{"formula": "a-SiO2 with a low mass density", "case": "reaction Si-O + H2 → Si-H + H-O of one molecule with one Si-O bond, transition state for attack on a representative 1.62 Å Si–O bond, attacked Si coordinated by 4 O, leaving O by 2 Si at 129° to that bond", "xc": "r²SCAN+rVV10", "remark": "the glass is a bond-switching model", "imaginary wavenumber ν̃‡ with the spectator glass atoms fixed [cm-1]": 1056, "Si···O separation of the attacked centre and the leaving atom [Å]": 1.80, "Si···H separation of the attacked centre and the guest molecule's attacking atom [Å]": 1.63, "H···H distance (attacking atom of the molecule to transferred atom) [Å]": 1.18, "O(leaving)–H(transferred) distance [Å]": 1.10}
{"formula": "clean (-111)-oriented monoclinic HfO2 surface", "case": "C atom (bonded to 3 F and C) of intact adsorbed CF3COOH, at a coverage of 0.76/nm²", "xc": "PBEsol ΔSCF on r²SCAN+rVV10 geometries", "remark": "not checked against measurements; at best metastable, as a reacted form is lower; a bond of the surface opens", "ΔE_B(C 1s) relative to C coordinated by 3 F and one C in CF3COOH gas [eV]": -2.04}